Relaxed structures from a DFT study of Na on Zn's site at the perfect basal screw dislocation in ZnO (P63mc)

They can include metastable forms and reference structures, such as a clean host or a free molecule. Learned potentials proposed many of the starting structures, and made any amorphous part.

The defect in the dipole's cell (NaO288Zn287, charge -1), relaxed in r2SCAN:
576
Lattice="16.8602 -15.5683 1.6174 16.7856 15.5684 -1.618 0 0 12.941" pbc="T T T"
O 23.572 7.443 -0.676
Zn 10.481 8.075 -0.643
O 12.351 7.459 -0.462
Zn 21.718 8.084 -0.478
O 21.718 10.068 -0.466
Zn 12.344 10.697 -0.469
O 21.699 4.909 -0.378
Zn 12.354 5.491 -0.395
O 17.957 7.485 -0.383
Zn 16.087 8.103 -0.378
O 16.095 10.078 -0.381
Zn 17.962 10.699 -0.377
O 16.093 4.884 -0.301
Zn 17.961 5.51 -0.297
O 17.968 12.674 -0.299
Zn 16.096 13.295 -0.29
O 12.333 2.27 -0.184
Zn 21.675 2.932 -0.199
O 17.949 2.296 -0.134
Zn 16.084 2.913 -0.127
O 16.132 -0.3 0.126
Zn 18.001 0.327 0.116
O 21.771 -0.291 0.164
Zn 12.381 0.31 0.193
O 3.936 2.279 0.209
Zn 30.116 2.909 0.185
Zn 16.124 -2.273 0.292
Zn 23.62 0.37 0.261
O 12.384 -2.915 0.379
Zn 21.766 -2.279 0.391
O 10.537 -0.315 0.412
O 26.321 2.276 0.377
Zn 7.71 2.857 0.462
Zn 10.528 -2.28 0.58
O 7.711 4.831 0.589
Zn 26.377 5.466 0.613
O 10.531 -5.511 0.676
Zn 23.621 -4.852 0.66
O 23.531 -2.935 0.756
Zn 24.514 8.072 0.942
O 27.361 -5.533 0.971
Zn 6.794 -4.875 0.967
O 6.788 -2.893 1.008
O 24.542 4.859 1.046
Zn 9.546 5.465 1.01
O 9.546 7.436 0.978
Zn 27.395 -2.258 1.068
O 20.763 7.49 1.141
O 13.295 10.068 1.148
Zn 4.926 -2.284 1.224
O 27.375 -0.282 1.21
Zn 24.544 2.871 1.18
O 13.293 4.871 1.225
Zn 20.765 5.515 1.242
O 15.153 7.479 1.241
Zn 13.282 8.098 1.154
Zn 18.896 8.104 1.236
O 18.903 10.081 1.24
Zn 15.155 10.698 1.24
Zn 20.774 10.688 1.151
O 29.265 -2.905 1.271
Zn 6.782 0.342 1.288
O 9.485 2.234 1.255
O 18.897 4.892 1.322
Zn 15.156 5.506 1.317
O 15.179 12.671 1.334
Zn 18.905 13.291 1.32
O 4.94 -0.309 1.433
Zn 29.217 0.321 1.432
O 20.74 2.289 1.419
Zn 13.278 2.905 1.436
O 32.968 -0.3 1.495
Zn 1.188 0.322 1.497
O 15.144 2.287 1.49
Zn 18.886 2.917 1.486
O 15.199 -13.279 1.749
O 18.944 -0.289 1.735
Zn 15.19 0.318 1.741
Zn 18.939 -12.652 1.753
O 13.329 -0.313 1.815
Zn 20.82 0.328 1.773
O 29.177 2.286 1.809
Zn 4.879 2.912 1.83
O 18.953 -10.681 1.917
Zn 15.213 -10.063 1.921
O 15.188 -2.899 1.911
Zn 18.926 -2.264 1.911
O 13.35 -10.689 2.016
Zn 20.82 -10.057 2.003
O 15.207 -8.088 1.999
Zn 18.956 -7.456 2.004
O 18.95 -5.485 1.997
Zn 15.205 -4.874 2.001
O 20.771 -2.885 2.014
Zn 13.321 -2.284 1.994
O 24.626 -0.259 1.961
Zn 9.549 0.323 2.02
Zn 27.318 2.898 1.986
O 20.817 -8.088 2.105
Zn 13.337 -7.477 2.084
O 13.338 -5.501 2.098
Zn 20.827 -4.855 2.072
O 6.708 2.24 2.053
O 9.571 -2.905 2.201
Zn 24.577 -2.246 2.209
O 27.339 4.864 2.235
Zn 6.764 5.476 2.211
O 9.585 -8.117 2.271
Zn 24.557 -7.482 2.3
O 24.571 -5.518 2.281
Zn 9.587 -4.884 2.291
O 7.733 -5.511 2.583
Zn 26.411 -4.853 2.565
Zn 7.742 -2.263 2.632
O 10.501 4.846 2.629
O 23.571 7.457 2.562
Zn 10.477 8.1 2.587
O 26.412 -2.879 2.678
Zn 23.581 5.473 2.653
O 3.986 -2.901 2.839
Zn 26.372 0.334 2.834
O 23.531 2.265 2.817
Zn 12.351 5.501 2.84
O 12.344 7.472 2.773
Zn 21.714 8.094 2.758
O 21.718 10.074 2.769
Zn 12.349 10.696 2.763
Zn 30.172 -2.267 2.883
O 7.791 -0.289 2.863
Zn 10.478 2.888 2.875
O 16.093 4.885 2.935
O 21.709 4.891 2.856
Zn 17.96 5.51 2.939
O 17.958 7.485 2.853
Zn 16.087 8.104 2.859
O 16.097 10.078 2.858
Zn 17.964 10.698 2.86
O 17.972 12.674 2.939
Zn 21.698 2.913 3.027
Zn 16.103 13.298 2.952
O 2.13 -0.303 3.112
O 30.167 -0.295 3.05
Zn 3.993 0.329 3.058
Zn 32.027 0.324 3.115
O 12.333 2.27 3.052
O 17.946 2.294 3.104
Zn 16.083 2.913 3.109
Zn 18.001 0.325 3.349
O 18.004 -13.28 3.371
Zn 16.139 -12.654 3.365
O 16.131 -0.299 3.361
O 21.76 -0.296 3.403
Zn 12.38 0.311 3.428
O 3.935 2.279 3.444
Zn 30.12 2.911 3.423
O 16.152 -10.682 3.539
Zn 18.018 -10.054 3.534
O 17.986 -2.888 3.531
Zn 16.123 -2.273 3.528
Zn 23.607 0.349 3.531
O 21.756 -10.687 3.62
Zn 12.406 -10.072 3.633
O 18.014 -8.082 3.622
Zn 16.146 -7.464 3.616
O 16.144 -5.49 3.62
Zn 18.016 -4.862 3.611
O 12.383 -2.914 3.613
Zn 21.765 -2.28 3.599
O 10.536 -0.314 3.647
O 26.315 2.256 3.602
O 12.395 -8.095 3.702
Zn 21.766 -7.457 3.716
O 21.765 -5.484 3.696
Zn 12.393 -4.889 3.714
Zn 7.711 2.859 3.697
Zn 10.526 -2.28 3.814
O 7.714 4.832 3.823
Zn 26.372 5.47 3.848
O 23.615 -8.119 3.919
Zn 10.526 -7.489 3.89
O 10.53 -5.508 3.912
Zn 23.631 -4.841 3.88
O 23.62 -2.87 3.856
O 27.35 -5.496 4.19
Zn 6.796 -4.872 4.201
O 6.79 -2.891 4.244
Zn 9.546 5.48 4.242
O 9.543 7.454 4.207
Zn 24.515 8.081 4.18
Zn 27.363 -2.256 4.29
O 24.538 4.845 4.273
O 27.367 -0.29 4.45
Zn 24.541 2.86 4.406
O 20.765 7.485 4.374
Zn 13.28 8.102 4.391
O 13.29 10.075 4.382
Zn 20.775 10.691 4.388
O 29.222 -2.9 4.487
Zn 4.928 -2.283 4.458
Zn 6.784 0.343 4.522
O 9.484 2.232 4.49
O 13.292 4.875 4.459
Zn 20.769 5.508 4.473
O 15.15 7.481 4.476
Zn 18.898 8.102 4.471
O 18.906 10.079 4.476
Zn 15.153 10.7 4.475
O 20.748 2.289 4.647
O 18.9 4.892 4.555
Zn 15.155 5.507 4.553
O 15.161 12.674 4.562
Zn 18.91 13.294 4.556
O 4.941 -0.308 4.667
O 32.968 -0.298 4.732
Zn 1.188 0.324 4.732
Zn 29.209 0.324 4.669
O 15.141 2.288 4.726
Zn 13.277 2.909 4.671
Zn 18.892 2.917 4.718
O 15.202 -13.275 4.985
Zn 18.94 -12.65 4.988
O 13.326 -0.313 5.049
O 18.942 -0.294 4.969
Zn 15.187 0.319 4.975
Zn 20.812 0.331 5.009
O 29.171 2.287 5.041
O 15.183 -2.9 5.144
Zn 18.943 -2.27 5.139
Zn 4.879 2.912 5.063
O 18.954 -10.678 5.152
Zn 15.215 -10.062 5.157
Zn 20.82 -10.05 5.236
O 15.207 -8.087 5.234
Zn 18.954 -7.456 5.238
O 18.953 -5.482 5.23
Zn 15.203 -4.874 5.235
O 20.803 -2.885 5.225
Zn 13.317 -2.283 5.229
O 24.623 -0.256 5.202
Zn 27.311 2.895 5.216
O 13.351 -10.687 5.252
O 20.818 -8.08 5.335
Zn 13.337 -7.477 5.32
O 13.337 -5.501 5.334
Zn 20.827 -4.858 5.314
Zn 9.549 0.322 5.256
O 6.708 2.24 5.287
O 9.573 -2.902 5.437
Zn 24.582 -2.231 5.44
Zn 6.763 5.474 5.444
O 9.583 -8.116 5.507
Zn 24.551 -7.468 5.534
O 24.558 -5.496 5.505
Zn 9.588 -4.88 5.527
O 27.335 4.861 5.465
O 7.734 -5.504 5.82
Zn 26.405 -4.854 5.808
O 23.572 7.454 5.795
Zn 10.475 8.102 5.826
O 26.409 -2.879 5.904
Zn 7.742 -2.263 5.868
O 10.5 4.847 5.859
Zn 23.582 5.47 5.886
O 23.53 2.264 6.042
O 12.342 7.474 6.008
Zn 21.715 8.091 5.992
O 21.718 10.072 6.005
Zn 12.343 10.697 6.002
O 3.989 -2.899 6.075
Zn 30.15 -2.269 6.106
O 7.791 -0.289 6.099
Zn 26.369 0.335 6.084
Zn 10.477 2.889 6.107
O 21.71 4.891 6.09
Zn 12.35 5.502 6.075
O 17.958 7.485 6.087
Zn 16.088 8.105 6.093
O 16.097 10.079 6.089
Zn 17.964 10.698 6.094
O 16.093 4.885 6.169
Zn 17.961 5.51 6.172
O 17.972 12.674 6.169
Zn 16.103 13.298 6.176
O 2.133 -0.302 6.346
O 30.16 -0.298 6.283
Zn 3.996 0.33 6.293
Zn 32.019 0.323 6.35
O 12.332 2.271 6.286
O 17.948 2.295 6.335
Zn 16.083 2.913 6.343
Zn 21.697 2.914 6.262
O 18.005 -13.279 6.606
Zn 16.14 -12.653 6.603
O 16.127 -0.3 6.594
O 21.752 -0.292 6.638
Zn 17.995 0.327 6.579
Zn 12.381 0.311 6.665
O 3.936 2.28 6.679
Zn 30.116 2.911 6.658
O 16.152 -10.681 6.775
Zn 18.018 -10.054 6.77
Zn 18.014 -4.863 6.846
O 17.983 -2.889 6.75
Zn 16.12 -2.273 6.757
Zn 21.75 -2.273 6.845
Zn 23.599 0.354 6.776
O 26.313 2.258 6.831
O 21.755 -10.687 6.852
Zn 12.403 -10.073 6.868
O 12.394 -8.096 6.938
O 18.014 -8.081 6.856
Zn 16.146 -7.464 6.851
O 16.142 -5.49 6.854
O 21.76 -5.486 6.935
Zn 12.394 -4.889 6.95
O 12.384 -2.914 6.851
O 10.537 -0.314 6.883
Zn 7.71 2.858 6.932
Zn 21.763 -7.46 6.954
O 23.609 -2.872 7.026
O 23.613 -8.121 7.148
Zn 10.526 -7.489 7.126
O 10.531 -5.509 7.148
Zn 23.624 -4.841 7.127
Zn 10.528 -2.279 7.052
O 7.711 4.831 7.059
Zn 26.373 5.467 7.084
O 27.345 -5.493 7.423
Zn 6.795 -4.871 7.439
O 9.544 7.441 7.439
Zn 24.514 8.075 7.417
O 6.79 -2.89 7.48
Zn 27.348 -2.256 7.538
O 24.538 4.847 7.504
Zn 9.546 5.47 7.477
Zn 24.539 2.863 7.637
O 20.765 7.485 7.607
Zn 13.28 8.101 7.626
O 13.293 10.071 7.612
Zn 20.774 10.689 7.624
O 29.213 -2.898 7.715
Zn 4.928 -2.282 7.696
O 27.36 -0.29 7.692
O 9.484 2.233 7.725
O 13.292 4.873 7.691
Zn 20.769 5.508 7.707
O 15.151 7.48 7.71
Zn 18.898 8.102 7.706
O 18.904 10.079 7.711
Zn 15.153 10.7 7.709
Zn 6.784 0.342 7.758
O 18.899 4.893 7.79
Zn 15.155 5.507 7.787
O 15.175 12.673 7.788
Zn 18.905 13.292 7.791
O 4.94 -0.307 7.904
Zn 29.201 0.321 7.907
O 20.745 2.296 7.88
Zn 13.278 2.907 7.905
O 32.971 -0.298 7.96
Zn 1.19 0.323 7.966
O 15.143 2.287 7.96
Zn 18.888 2.918 7.953
O 15.198 -13.276 8.219
Zn 18.94 -12.651 8.224
O 18.929 -0.289 8.202
Zn 15.19 0.318 8.212
Zn 20.799 0.338 8.243
O 13.329 -0.313 8.285
O 29.169 2.286 8.274
Zn 4.88 2.911 8.299
O 18.952 -10.68 8.388
Zn 15.212 -10.062 8.392
O 15.19 -2.899 8.381
O 20.759 -2.889 8.435
Zn 18.912 -2.263 8.369
O 24.615 -0.264 8.42
O 13.348 -10.688 8.486
Zn 20.819 -10.058 8.47
O 15.207 -8.087 8.47
Zn 18.954 -7.457 8.474
O 18.945 -5.485 8.464
Zn 15.205 -4.874 8.471
Zn 13.323 -2.284 8.466
Zn 9.549 0.323 8.491
O 6.709 2.239 8.523
Zn 27.307 2.888 8.454
O 20.815 -8.09 8.567
Zn 13.336 -7.478 8.556
O 13.338 -5.502 8.569
Zn 20.821 -4.858 8.555
O 9.583 -8.117 8.742
O 24.562 -5.519 8.728
O 9.572 -2.904 8.673
Zn 24.544 -2.244 8.665
O 27.334 4.858 8.7
Zn 6.764 5.474 8.682
Zn 24.551 -7.483 8.768
Zn 9.588 -4.883 8.764
O 23.572 7.445 9.031
O 7.733 -5.509 9.056
Zn 26.396 -4.853 9.05
O 26.392 -2.879 9.145
Zn 7.743 -2.263 9.105
O 10.5 4.846 9.096
Zn 23.585 5.456 9.128
Zn 10.477 8.088 9.057
O 12.346 7.466 9.243
Zn 21.717 8.088 9.226
O 21.718 10.07 9.239
Zn 12.342 10.697 9.234
O 3.986 -2.9 9.31
Zn 30.165 -2.266 9.323
O 7.792 -0.289 9.335
Zn 26.35 0.318 9.343
O 23.529 2.279 9.266
Zn 10.478 2.888 9.343
O 21.707 4.893 9.326
Zn 12.352 5.496 9.311
O 17.957 7.486 9.322
Zn 16.086 8.104 9.328
O 16.094 10.078 9.325
Zn 17.961 10.699 9.329
O 16.093 4.884 9.404
Zn 17.96 5.511 9.407
O 17.968 12.674 9.405
Zn 16.095 13.295 9.414
O 30.173 -0.295 9.508
Zn 3.994 0.329 9.529
O 12.333 2.269 9.521
Zn 21.696 2.916 9.498
O 2.131 -0.303 9.581
Zn 32.029 0.324 9.581
O 17.948 2.295 9.571
Zn 16.084 2.913 9.578
O 18.003 -13.28 9.841
Zn 16.138 -12.653 9.836
O 16.131 -0.3 9.832
Zn 18 0.326 9.824
O 21.737 -0.282 9.865
Zn 12.381 0.309 9.899
O 3.936 2.279 9.915
Zn 30.114 2.906 9.893
O 16.151 -10.682 10.01
Zn 18.018 -10.054 10.006
O 17.992 -2.887 10.001
Zn 16.126 -2.274 9.999
Zn 23.589 0.357 9.997
O 21.756 -10.688 10.089
Zn 12.401 -10.076 10.104
O 18.014 -8.082 10.093
Zn 16.146 -7.464 10.087
O 16.143 -5.489 10.09
Zn 18.016 -4.862 10.083
O 12.385 -2.915 10.085
O 23.49 -2.941 10.113
Zn 21.709 -2.27 10.059
O 10.538 -0.315 10.117
O 26.321 2.258 10.067
O 12.394 -8.098 10.173
Zn 21.758 -7.477 10.19
O 21.737 -5.514 10.169
Zn 12.393 -4.89 10.185
Zn 7.711 2.855 10.167
Zn 23.606 -4.846 10.341
Zn 10.528 -2.281 10.286
O 7.712 4.828 10.294
Zn 26.366 5.456 10.319
O 23.615 -8.121 10.389
Zn 10.525 -7.494 10.363
O 10.531 -5.512 10.383
O 27.353 -5.515 10.646
Zn 6.795 -4.873 10.674
O 6.789 -2.892 10.715
O 24.538 4.824 10.744
Zn 9.544 5.473 10.712
O 9.541 7.445 10.676
Zn 24.514 8.072 10.651
Zn 27.376 -2.283 10.78
O 20.763 7.489 10.842
O 29.262 -2.906 10.932
Zn 4.927 -2.284 10.931
O 27.391 -0.311 10.911
Zn 24.535 2.818 10.892
O 13.294 4.868 10.927
Zn 20.765 5.513 10.94
O 15.152 7.479 10.945
Zn 13.28 8.1 10.861
Zn 18.896 8.103 10.941
O 13.29 10.07 10.851
O 18.902 10.08 10.946
Zn 15.15 10.699 10.944
Zn 20.774 10.686 10.858
Zn 6.783 0.341 10.994
O 9.485 2.231 10.959
O 18.896 4.893 11.025
Zn 15.156 5.506 11.022
O 15.17 12.672 11.031
Zn 18.904 13.29 11.025
O 4.94 -0.309 11.139
Zn 29.219 0.313 11.137
O 20.745 2.296 11.119
Zn 13.279 2.903 11.14
O 32.969 -0.3 11.197
Zn 1.188 0.32 11.203
O 15.144 2.285 11.196
Zn 18.889 2.918 11.188
O 18.942 -0.291 11.443
Zn 15.19 0.317 11.448
O 15.199 -13.275 11.454
Zn 18.938 -12.654 11.46
O 13.329 -0.313 11.52
Zn 20.815 0.336 11.489
O 29.17 2.281 11.513
Zn 4.88 2.911 11.536
O 18.95 -10.684 11.623
Zn 15.212 -10.064 11.627
O 15.188 -2.9 11.617
Zn 18.938 -2.266 11.619
O 24.657 -0.036 11.61
O 13.349 -10.691 11.721
Zn 20.818 -10.064 11.708
O 15.207 -8.088 11.705
Zn 18.955 -7.455 11.71
O 18.948 -5.482 11.702
Zn 15.205 -4.874 11.707
O 20.794 -2.882 11.715
Zn 13.321 -2.285 11.7
Zn 9.549 0.321 11.726
Zn 27.308 2.893 11.689
O 20.812 -8.097 11.809
Zn 13.337 -7.478 11.79
O 13.338 -5.502 11.804
Zn 20.827 -4.858 11.786
O 6.709 2.238 11.759
O 9.572 -2.905 11.907
Na 24.581 -2.258 11.879
O 27.338 4.86 11.936
Zn 6.766 5.476 11.914
O 9.582 -8.125 11.977
Zn 24.552 -7.458 12.003
O 24.558 -5.488 11.968
Zn 9.587 -4.883 11.998
O 7.734 -5.512 12.29
Zn 26.423 -4.862 12.288
Zn 7.742 -2.264 12.34
O 10.5 4.845 12.33
O 26.6 -2.953 12.414
Zn 23.584 5.45 12.355
O 3.985 -2.902 12.545
Zn 26.377 0.339 12.534
O 23.507 2.327 12.547
Zn 30.149 -2.282 12.572
O 7.792 -0.29 12.57
Zn 10.478 2.887 12.578
O 2.131 -0.304 12.817
O 30.169 -0.306 12.752
Zn 3.994 0.329 12.764
Zn 32.024 0.318 12.818
O 18.003 -13.281 13.077
Zn 16.138 -12.655 13.072
O 16.151 -10.683 13.245
Zn 18.017 -10.054 13.24
O 17.989 -2.888 13.235
O 21.757 -10.688 13.326
Zn 12.403 -10.074 13.338
O 18.014 -8.082 13.328
Zn 16.146 -7.464 13.322
O 16.143 -5.49 13.326
Zn 18.016 -4.862 13.32
O 12.395 -8.097 13.408
Zn 21.761 -7.473 13.422
O 21.749 -5.509 13.402
Zn 12.393 -4.89 13.42
O 23.619 -8.119 13.62
Zn 10.525 -7.493 13.594
